DFT results

| Formula | Method | Remark | Result |
|---|---|---|---|
| hexagonal boron nitride (0001) deposited on lead selenide (100), lattice match 4 | r²SCAN+rVV10 | - | W$_{sep}$ 0.363 J m-2; shortest nearest-neighbour distance across the interface 3.54 angstrom; interface dipole potential -0.222 eV |
| F-43m NbRuSb(110) on F-43m SiGe(110) | r²SCAN+rVV10 | - | W$_{sep}$ 2.40 J m-2; shortest nearest-neighbour distance across the interface 2.52 angstrom; interface dipole potential -1.03 eV |
| niobium monoboride (010) deposited on gallium arsenide (110) | r²SCAN+rVV10 | this method failed a lab check: work of separation | W$_{sep}$ 3.03 J m-2 |
| hafnium diselenide (0001) deposited on lanthanum niobate (110) | r²SCAN+rVV10 | - | W$_{sep}$ 0.339 J m-2; shortest nearest-neighbour distance across the interface 2.90 angstrom; interface dipole potential 0.206 eV |
| aluminum antimonide (111)A deposited on antimony telluride (0001), lattice match 2 | r²SCAN+rVV10 | - | W$_{sep}$ 0.492 J m-2; shortest nearest-neighbour distance across the interface 2.81 angstrom; interface dipole potential 0.110 eV |
| Fm-3m Tl2PtCl6(110) on F-43m GaAs(110) | r²SCAN+rVV10 | - | W$_{sep}$ 0.452 J m-2; shortest nearest-neighbour distance across the interface 2.22 angstrom; interface dipole potential 0.826 eV |
| scandium(0001)/tantalum hemicarbide (01$\bar{1}$2) interface | r²SCAN+rVV10 | - | W$_{sep}$ 3.68 J m-2; effective work of adhesion min(W$_{sep}$, 2γ_metal) 3.00 J m-2; wetting angle 0 deg; interface distance d$_{int}$ 1.77 angstrom |
| SmRh(110) deposited on Ba$_{3}$P$_{4}$(010) | r²SCAN+rVV10 | this method failed a lab check: work of separation | W$_{sep}$ 1.27 J m-2 |
| Fm-3m Mg2Si(111) on Pnma MgB4(100) | r²SCAN+rVV10 | - | W$_{sep}$ 1.27 J m-2; shortest nearest-neighbour distance across the interface 2.51 angstrom |
| BaMoO$_{3}$(110) deposited on body-centered cubic tungsten(111), lattice match 4 | r²SCAN+rVV10 | - | W$_{sep}$ 2.38 J m-2; shortest nearest-neighbour distance across the interface 1.86 angstrom; contact potential difference V$_{CPD}$ -0.570 eV |
| tellurium(10$\bar{1}$0) deposited on boron subarsenide (10$\bar{1}$1) | r²SCAN+rVV10 | - | W$_{sep}$ 1.39 J m-2; shortest nearest-neighbour distance across the interface 2.20 angstrom; interface dipole potential -0.151 eV |
| P-4m2 AlInP2(001) [zincblende (100)] on Pnma BiCuS2(001) | r²SCAN+rVV10 | - | W$_{sep}$ 0.735 J m-2; shortest nearest-neighbour distance across the interface 2.23 angstrom; interface dipole potential -3.71e-08 eV |
| P63mc BeO(10-10) on I41/amd TaBO4(110) | r²SCAN+rVV10 | - | W$_{sep}$ 0.490 J m-2; shortest nearest-neighbour distance across the interface 1.83 angstrom; interface dipole potential 1.45 eV |
| lithium(110) deposited on molybdenum disilicide (001) | r²SCAN+rVV10 | - | W$_{sep}$ 2.20 J m-2; shortest nearest-neighbour distance across the interface 2.45 angstrom; contact potential difference V$_{CPD}$ -1.32 eV |
| Fm-3m La(100) on Pnma NiSi(001) | r²SCAN+rVV10 | - | W$_{sep}$ 3.11 J m-2; shortest nearest-neighbour distance across the interface 2.87 angstrom; contact potential difference V$_{CPD}$ -2.01 eV |
| hexagonal niobium nitride (10$\bar{1}$0) deposited on gadolinium oxide (110) | r²SCAN+rVV10 | this method failed a lab check: work of separation | W$_{sep}$ 1.38 J m-2 |